At the HSE06 level, CuRb₂F₅ (space group P4/mmm, no. 123) shows a unit-cell edge length a of 6.267 angstrom and a c of 3.853 angstrom.
At the r2SCAN+rVV10 level, the point defect Ni_{Cu} (site 2 of 3) in InCu₂ScO₄ (space group C2/m, no. 12) (sublattice concentration 1/8) shows a theoretical largest spacing between adjacent energy levels near the Fermi level of 0.923 eV and a theoretical electronic gap between occupied and empty levels of 0.923 eV.
According to HSE06, the point defect In_{Zn} in ZnPd₇Sb₂As₂ (space group C2/m, no. 12) (sublattice concentration 1/4) has a DOS within ~0.4 eV of EF of 0.325 states/eV per atom.
At the vdW-DF-C09 level, a CrNa₂F₄(010) slab (space group P2₁/c, no. 14) (film thickness 4.7 Å) shows a magnetization M of 0.6 Bohr magnetons per atom.
According to r2SCAN, the neutral point defect Vac_{Bi} (4-fold site) in Bi₄Ni₄Zr₂Hf (space group Fmm2, no. 42) (vs. pure elements, 33 atoms/cell) has an E_f of 4.4 eV.
At the LDA level, a two-dimensional structure of CdV₂Br₆ (space group C2/m, no. 12) (2 layers thick) (remark: not the ground state) shows a magnetization M of 0.7 Bohr magnetons per atom.
According to PBEsol, a Zr₃SiO(100) slab (space group Cmcm, no. 63) (film thickness 7.0 Å) has an electron work function of 3.2 eV.
According to HSE06, a thin (010)-oriented layer of SnCu₂S₃ (~11 Å thick, indexed on the ordered crystal's axes, outermost S replaced by Se) has a conduction band minimum below the vacuum level of 4.3 eV.